First-principles data

transition-state theory on optB88-vdW//r²SCAN+rVV10 run on amorphous SiO2 film surface with an areal OH density of 4.1/nm², H2O adsorbed on a full inhibitor layer of pivalic acid (bound by tBuCOOH + OH* → C5H9O2* + H2O; 2.8 per nm²), slab cell with a surface area of 1.45 nm² (remark: r2SCAN+rVV10 missed its lab check on layers' densities and losses; one patch of a glass that a learned potential made; the slab has a lower form) finished: Arrhenius activation energy Ea,des for desorption of the intact molecule, T = 250 °C = 0.44 eV, log10 of the rate constant for non-dissociative desorption in s⁻¹ at 150 °C = 9.3, log10 of the rate constant for non-dissociative desorption in s⁻¹ at 250 °C = 10.3, log10 of the rate constant for non-dissociative desorption in s⁻¹ at 350 °C = 11.0, log10 of the rate constant for non-dissociative desorption in s⁻¹ at 450 °C = 11.4